aqueous conversion of [As(C2H3O2)2(OH)(H2O)] (seesaw, singlet, ligand bound by 2 carboxyl O) to [As(C2H3O2)2(OH)] (trigonal pyramidal, singlet, ligand bound by 2 carboxyl O), balanced by liquid water; ligand, in any protonation state: acetate | ωB97M-V/SMD//B3LYP-D4 with 12 explicit outer waters and a learned potential's vibrations (remark: not checked against measurements; unsure by about 10 kJ/mol) | standard free energy change ΔG° at 25 °C: 7.0 kJ/mol
the aqueous conversion of [Ce(C7H4O3)(H2O)6]⁺ (square antiprismatic, doublet, ligand bound by 1 carboxyl O and 1 phenolic O) to [Ce(C7H4O3)(H2O)7]⁺ (tricapped trigonal prismatic, doublet, ligand bound by 1 carboxyl O and 1 phenolic O), balanced by liquid water; ligand, in any protonation state: salicylate | ωB97M-V/SMD//B3LYP-D4 with 12 explicit outer waters and a learned potential's vibrations (remark: not checked against measurements; unsure by about 10 kJ/mol) | standard free energy change ΔG° at 25 °C: 21.0 kJ/mol
the aqueous conversion of [Y(SO4)(OH)(H2O)6] (dodecahedral, singlet, ligand bound by 1 sulfuryl O) to [Y(SO4)(OH)(H2O)5] (pentagonal bipyramidal, singlet, ligand bound by 1 sulfuryl O), balanced by liquid water; ligand, in any protonation state: sulfate | LC-ωPBE-D3(BJ)/SMD//B3LYP-D4 with no outer waters (remark: not checked against measurements) | standard free energy change ΔG° at 25 °C: 8.3 kJ/mol
aqueous conversion of [Y(SO4)2(H2O)7]⁻ (capped square antiprismatic, singlet, ligand bound by 2 sulfuryl O) to [Y(SO4)2(H2O)6]⁻ (dodecahedral, singlet, ligand bound by 2 sulfuryl O), balanced by liquid water; ligand, in any protonation state: sulfate | r2SCAN-D4/SMD//B3LYP-D4 with no outer waters (remark: not checked against measurements) | standard free energy change ΔG° at 25 °C: -2.2 kJ/mol